* unsupported (-201) nanosheet of 6 cation layers taken from the θ polymorph of Al2O3 (C2/m), 2×1 slab supercell, top and bottom each binding 2 H2O per 41 Å² cell, (hkl) in the 11.8 × 2.9 × 5.6 Å setting: r2SCAN on r2SCAN+rVV10 geometries (remark: not checked against measurements) energy relative to the bulk α (corundum, R-3c) phase and free H2O at 0 K 35.6 meV per cation, energy of the crystal that it was cut from relative to the bulk α (corundum, R-3c) phase 54.6 meV per cation